Simulation summary

[DFT (PBEsol)] MnZnCr3AlSe8 (R3m): volume = 21 Å³ per atom
[r2SCAN meta-GGA] LaRhAsO (P4/nmm): volume = 18 Å³ per atom
[DFT-LDA] TiMoSe4 (Cm): volume = 20 Å³ per atom
[HISS] PtIn4Ga (P4/mmm): volume = 23 Å³ per atom
[HSE06 hybrid DFT] Sc3Co2RhPt6 (C2/m) (remark: doubtful): volume = 15 Å³ per atom
[HSE06 hybrid DFT] ordered Ba0.75Ca0.25Te0.25Se0.75 (Amm2): volume = 36 Å³ per atom
[SevenNet-l3i5 (machine-learned potential)] Ta3Ru2Al (P4/mmm): volume = 16 Å³ per atom
[DFT (PBEsol)] Ti3FeRu5Si3 (Imm2): volume = 13 Å³ per atom